Compound; Case; Method; Calculated bandgap [eV]
Pt6Ni2Al; (001)-oriented film, thickness: approx. 8 Å, indexing: ordered cell, substitution: Pd for outermost Pt; HSE06; 0.0